When one H2O molecule in densified amorphous SiO2 (at one cell's bottleneck, in a ring of 7 Si and 7 O atoms, centred 2.16 Å from the nearest atom of the undisturbed glass, closest contact H to O 1.87 Å) is calculated with r²SCAN+rVV10 (remark: not checked against measurements; the glass is a bond-switching model; a lower path may be missing), the percolation barrier for permeation through the glass, measured from the free gas is 0.66 eV, the Ea for diffusion (highest transition state on the easiest route through the glass vs. the most stable site) is 1.11 eV and the zero-point energy correction to the permeation barrier is 0.11 eV.

We ran r²SCAN on r²SCAN+rVV10 geometries on one CH4 molecule in porous OSG (SiCOH) with CH3/Si = 2/3 (Si27C18O45H54 cell) (one amorphous cell, at the diffusion path's bottleneck, nearest atom 2.71 Å from its center in the gas-free matrix, minimum penetrant–matrix distance H–H 2.41 Å) (remark: not checked against measurements; the glass is a bond-switching model; the gas only turns or shifts at the saddle; one of the path's saddles is unconfirmed, so the barrier may be too low; a lower path may be missing) and found that its percolation barrier for permeation through the glass, measured from the free gas is 0.00 eV and its Ea for diffusion (highest transition state on the easiest route through the glass vs. the most stable site) is 0.08 eV.